First-principles data

We ran r²SCAN+rVV10 with HSE06 band edges on a N-on-Se substitution (NSe) in monoclinic silicon(IV) selenide (SiSe<sub>2</sub>) [P2<sub>1</sub>/c, no. 14] (4e site (0.49, 0.19, 0.73)) (remark: further charges may be stable) and found that its emission linewidth at 300 K for electron capture by the 0 charge state is 0.45 eV.
When a (01-1) slab of triclinic AgBSe<sub>2</sub> [P-1, no. 2] (terminated by Se over B and Ag, from the bulk band edges) is calculated with hybrid DFT (HSE06), the ionization potential is 5.95 eV.
When rhombohedral strontium lead arsenide SrPb<sub>2</sub>As<sub>2</sub> [R-3m, no. 166] is calculated with r²SCAN+rVV10, the volume is 30.0 Å³ per atom.
We ran DFT (r2SCAN) on a (110) slab of orthorhombic barium magnesium tetrafluoride (BaMgF<sub>4</sub>) [Cmcm, no. 63] (terminated by F over Ba) and found that its out-of-plane displacement of outer fluorine atoms (positive away from the slab centre) is -0.16 angstrom.
When Pr on Cd's site in CdGaSbS [R3m] (in the growth that favours it most) is calculated with r²SCAN+rVV10 with HSE06 band edges, the ΔE<sub>f</sub>(q = +1) with the Fermi energy at the VBM is 1.19 eV and the ΔE<sub>f</sub>(q = 0) with the Fermi energy at the VBM is 2.09 eV.
When triclinic copper gallium aluminum selenide Cu<sub>4</sub>Ga<sub>3</sub>AlSe<sub>8</sub> [P1, no. 1] is calculated with DFT (r2SCAN), the volume is 21.8 Å³ per atom.
When Zr5C4O [R-3m] is calculated with DFT (r2SCAN), the minimum Zr–C interatomic distance is 2.25 angstrom and the minimum Zr–O interatomic distance is 2.40 angstrom.
We ran PBE0 on the Si vacancy paired with a F-on-O substitution (VSi–FO) in tetragonal zirconium(IV) silicate (ZrSiO<sub>4</sub>) [I4<sub>1</sub>/amd, no. 141] (remark: F_O–v_Si can rearrange into a lower defect) and found that its charge-state transition level (0/-3) referenced to the VBM is 3.04 eV.
When H in an interstitial position (H<sub>i</sub>) in tetragonal DyBi<sub>2</sub>O<sub>4</sub>I [P4/mmm, no. 123] is calculated with r²SCAN with HSE06 band edges (remark: further charges may be stable; 4f levels left out), the charge-state transition level (+1/-1) referenced to the VBM is 2.16 eV and the charge-state transition level (+1/-1) under the CBM is 0.01 eV.
When a chemically disordered alloy of Cd<sub>x</sub>Sn<sub>1−x</sub>S (x = 0.75) [P6<sub>3</sub>mc, no. 186] is calculated with hybrid DFT (HSE06) (remark: The cell didn't keep the structure that is given, since its atoms moved up to 2.0 Å from their sites and it was strained by 5%, so its values are those of a distorted form), the theoretical fundamental gap including spin–orbit effects is 1.65 eV.
When a (001) slab of tetragonal TiFePt<sub>2</sub> intermetallic [I4/mmm, no. 139] (terminated by 2 Pt over TiFe) is calculated with DFT (r2SCAN), the work function Φ is 4.73 eV.
When a (10-11) slab of rhombohedral trimagnesium dinitride (Mg<sub>3</sub>N<sub>2</sub>) [R-3c, no. 167] (terminated by a half layer of Mg over N, Mg and Mg) is calculated with DFT (r2SCAN), the surface energy is 2.08 J/m^2.
When a neutral Ba vacancy in Ba3NiNb2O9 [P-3m1] (site 2d at 1/3 2/3 0.34, Ba-rich) is calculated with r²SCAN+U, the energy of formation is 9.67 eV.
We ran r²SCAN+U+rVV10 on monoclinic nickel(II) selenite (NiSeO<sub>3</sub>) [C2/m, no. 12] and found that its exfoliation energy is 22.4 meV/Å², its layer exfoliation energy (ΔE<sub>exf</sub>) is 51 meV atom⁻¹, its monolayer ionization potential is 5.82 eV, its E<sub>vac</sub> − E<sub>CBM</sub> (monolayer) is 2.37 eV and its vertical distance between the top and bottom atoms of a layer is 3.89 angstrom.
When the S vacancy (VS) in rhombohedral stannic sulfide (SnS<sub>2</sub>) [R-3m, no. 166] (6c lattice site at (0, 0, 0.14) in reduced coordinates) is calculated with r²SCAN+rVV10 with HSE06 band edges (remark: further charges may be stable), the unpaired electron count at charge +2 is 0.00, the unpaired electron count at charge +1 is 1 and the unpaired electron count at charge 0 is 0.00.
We ran hybrid DFT (HSE06) on a chemically disordered alloy of Cu<sub>x</sub>Ag<sub>1−x</sub>AlS<sub>2</sub> (x = 0.875) [I-42d, no. 122] and found that its theoretical energy gap is 3.10 eV.